DFT results

With AM05, we obtain for gold silicide (Au2Si) in P63/mmc, no. 194 a mean density of states in a window of roughly ±0.2 eV centred on E_F of 0.276 states/eV per atom.
Calculations on Ge3SiC2 in P3m1, no. 156 with LDA yield a mean density of states in a window of roughly ±0.2 eV centred on E_F of 0.300 states/eV per atom.
With GGA-PBE, we obtain for rutile-type IrO2 (under an applied pressure of 4 GPa) a mean density of states in a window of roughly ±0.2 eV centred on E_F of 0.470 states/eV per atom.
With GGA-PBEsol, we obtain for intermetallic CoAuSn2 in P-3m1, no. 164 (same cell size and shape as CoCuSn2) a mean density of states in a window of roughly ±0.2 eV centred on E_F of 0.480 states/eV per atom and a Fermi velocity averaged over the Fermi surface of 6.945 10⁵ m/s.